Task: estimate the hybrid DFT (HSE06) result for the point defect P$_\text{O}$ in monoclinic HfO$_2$ (O site with 4 Hf ligands, mean bond length 2.20 Å, net spin moment 1 μB when the charge is +4 and 0 μB when it is +3) (remark: it has rearranged away from the named sites; one charge is never the lowest (negative U); the host also self-traps holes; such barriers missed their lab check, and real ones can be far lower).
Answer: classical barrier for hole capture at charge state +3 (configuration-coordinate diagram) 0.17 eV and Marcus-theory energy barrier to hole capture, initial charge +3 0.15 eV

Task: estimate the HISS result for the (Si$_\text{N}$ + V$_\text{N}$) complex in beta-Si$_3$N$_4$ (3-fold Si-coordinated N site (mean distance 1.73 Å) and 3-fold Si-coordinated N site (mean distance 1.74 Å), total magnetic moment 0 μB for q = +2 and 1 μB for q = +1, metastable configuration for q = +2) (remark: such barriers missed their lab check, and real ones can be far lower).
Answer: classical barrier for hole capture at charge state +1 (configuration-coordinate diagram) 0.21 eV and Marcus-theory energy barrier to hole capture, initial charge +1 0.14 eV

Q: What does DD-r2SCAN give for Li on Zn's site next to a vacancy of In in InGaZnO4 [P2/m] (with its cations ordered, on the In site with 6 O neighbours at a mean 2.19 Å, net spin 2 μB at charge -2 and 1 μB at charge -3) (remark: one charge is never the lowest (negative U); the pair isn't bound at some charges; from an extrapolated curve; such barriers missed their lab check, and real ones can be far lower)?
A: The classical barrier for hole capture at charge state -3 (configuration-coordinate diagram) is 0.25 eV.

Q: What does DD-r2SCAN give for the point defect Cd$_\text{Si}$ in 4H-SiC (Si_h site, net magnetic moment 1 μB when the charge is -1 and 0 μB when it is -2) (remark: from an extrapolated curve; such barriers missed their lab check, and real ones can be far lower)?
A: The classical barrier for hole capture at charge state -2 (configuration-coordinate diagram) is 1.51 eV.

Q: What does hybrid DFT (HSE06) give for the (Mg$_\text{Si}$ + H$_\text{i}$) complex in low quartz (SiO$_2$) (total magnetic moment 1 μB for q = +2 and 0 μB for q = +1) (remark: it has rearranged away from the named sites; the same atoms are lower as another defect; such barriers missed their lab check, and real ones can be far lower)?
A: The classical barrier for hole capture at charge state +1 (configuration-coordinate diagram) is 0.17 eV.

Q: What does hybrid DFT (HSE06) give for the point defect Cl$_\text{i}$ in Si (total magnetic moment 0 μB for q = +1 and 1 μB for q = 0) (remark: depends on the cell's size; from an extrapolated curve; such barriers missed their lab check, and real ones can be far lower)?
A: The height of the crossing point above the initial-state minimum in the configuration coordinate diagram, electron capture at q = +1 is 0.03 eV.

Task: estimate the DFT (r2SCAN) result for the (Li$_\text{Ga}$ + V$_\text{N}$) complex in GaN (net spin moment: 1 μB for charge 0, 0 μB for charge -1, metastable defect configuration for charge -1) (remark: one charge is never the lowest (negative U); such barriers missed their lab check, and real ones can be far lower).
Answer: height of the crossing point above the initial-state minimum in the configuration coordinate diagram, electron capture at q = 0 0.15 eV

Q: What does DD-r2SCAN give for the point defect W$_\text{Hf}$ in ZrHfO$_4$ [Pc] (total magnetic moment 1 μB for q = -3 and 0 μB for q = -4) (remark: such barriers missed their lab check, and real ones can be far lower)?
A: The height of the crossing point above the initial-state minimum in the configuration coordinate diagram, electron capture at q = -3 is 0.08 eV and the Marcus activation energy for electron capture by the defect in charge state -3 is 0.08 eV.